Calculated properties

hexagonal CGeSi₂ in P6₃mc
functional: PBEsol
lattice parameter a: 3.421 Å
c-axis lattice parameter: 11.85 Å

cubic O₃SrZr
functional: PBE
lattice parameter a: 4.171 Å
expt.: a = 4.154 Å (cubic perovskite, high-temperature phase, stable above 1360 K)

cubic Al₃As₄In in P4̄3m
functional: PBE
incompressibility: 62 GPa

chalcopyrite As₂CdSi, zinc dopant on a cadmium site (ZnCd), 1-in-8 replacement
functional: MACE-MPA-0 (machine-learned potential)
substitutional energy: -0.16 eV

L10 PtZn in P4/mmm
functional: PBE
DOS within ~0.2 eV of EF: 0.228 states/eV per atom
average band velocity magnitude at EF: 11.00 10⁵ m/s

TeSe5 in C2, under +1.5% of biaxial strain in the (010) plane (on the ordered crystal's own axes)
functional: PBEsol
lattice parameter a: 12.83 Å
lattice parameter b: 3.995 Å
c-axis lattice parameter: 7.218 Å

cubic CoNi₃Si₈ in Pm3̄m, arsenic dopant on a silicon site (AsSi), dopant: As, 6.25%
functional: PBEsol
lattice parameter a: 5.387 Å
average bond length at the dopant site (4 nearest neighbors): 2.376 Å
volume change per atom: 1.761 %

(001)-oriented monoclinic Hg₂Mg surface in C2/m, 6.8 Å thick
functional: r2SCAN
remark: doubtful: it includes the strain energy of another functional's geometry
E_surf: 0.61 J/m^2

CSi2 in P-3m1, (10-10) surface, 11.1 Å film
functional: PBEsol
electron work function: 4.81 eV

BiSbTe₃, atomically thin sheet
functional: PBE
conduction band minimum below the vacuum level: 4.45 eV

orthorhombic Hg₄SSe₂Te in Amm2, copper dopant on a mercury site (CuHg) (next to 2 Se and 2 Te), dopant: Cu, 25%
functional: LDA
lattice parameter a: 4.152 Å
lattice parameter b: 8.467 Å
c-axis lattice parameter: 11.81 Å
average bond length at the dopant site (4 nearest neighbors): 2.414 Å
volume change per atom: -9.311 %

monoclinic Hg₃S₂Te in C2, bromine dopant on a sulfur site (BrS), 1-in-8 replacement
functional: r²SCAN+D4
computed widest gap in the density of states around EF: 0.507 eV
computed energy gap between occupied and unoccupied states: 0.000 eV

(112̄0)-oriented trigonal Al₂Ga₂N₃P surface in P3m1, 6.6 Å thick
functional: PBE
⟨dNN⟩: 1.920 Å
film thickness measured between the outermost atomic centers: 6.492 Å
minimum atomic pair distance r_min: 1.799 Å

La3YZr4O14 in R-3m
functional: r2SCAN
remark: doubtful
direction-averaged hole mass mh (harmonic mean): 0.862 m_0

BiSb3Se6 in Cm, neutral O interstitial, 30-atom cell, from the pure elements
functional: PBE+D3(BJ)
ΔEf: -0.40 eV

orthorhombic Br₃CsSr in Pnma
functional: PBEsol
computed Eg (direct): 4.593 eV